Formula & Symmetry & Case & Theory & Result \\
\hline
cubic scandium sesquioxide & - & complex of a H interstitial and Zr replacing Sc & r²SCAN & E$_{bind}$ (isolated defects minus complex) for Zr$_{Sc}^{•}$ + H$_{i}^{•}$ → (Zr$_{Sc}$–H$_{i}$)$^{••}$ -0.21 eV; E$_{bind}$ (isolated defects minus complex) for Zr$_{Sc}^{•}$ + H$_{i}$′ → (Zr$_{Sc}$–H$_{i}$)$^{×}$ 0.45 eV; E$_{bind}$ (isolated defects minus complex) for Zr$_{Sc}$′ + H$_{i}$′ → (Zr$_{Sc}$–H$_{i}$)′′ -0.06 eV \\
monoclinic gallium sesquioxide & - & complex of In replacing Ga and Al replacing Ga & r²SCAN & E$_{bind}$ (isolated defects minus complex) for Al$_{Ga}^{×}$ + In$_{Ga}^{×}$ → (Al$_{Ga}$–In$_{Ga}$)$^{×}$ 0.03 eV \\
alpha-quartz SiO2 & P3221 & Ge on Si's site next to Sn on Si's site & r²SCAN & E$_{bind}$ (isolated defects minus complex) for Ge$_{Si}^{×}$ + Sn$_{Si}^{×}$ → (Ge$_{Si}$–Sn$_{Si}$)$^{×}$ -0.01 eV; E$_{bind}$ (isolated defects minus complex) for Ge$_{Si}^{×}$ + Sn$_{Si}$′ → (Ge$_{Si}$–Sn$_{Si}$)′ 0.14 eV \\
wurtzite gallium mononitride & P6$_3$mc & complex of a H interstitial and Fe replacing Ga & HSE & E$_{bind}$ (isolated defects minus complex) for Fe$_{Ga}^{×}$ + H$_{i}^{•}$ → (Fe$_{Ga}$–H$_{i}$)$^{•}$ 0.22 eV; E$_{bind}$ (isolated defects minus complex) for Fe$_{Ga}$′ + H$_{i}^{•}$ → (Fe$_{Ga}$–H$_{i}$)$^{×}$ 1.58 eV \\